Calculated properties

r2SCAN+D3(BJ) run on AgCu7(110) slab (P4/mmm, no. 123), 5.5-Å-thick slab finished: work function = 4.5 eV
HSE06 hybrid DFT run on CoTi2S4 (C2/m), (100) surface, 11.0 Å film (remark: doubtful) finished: work function = 2.9 eV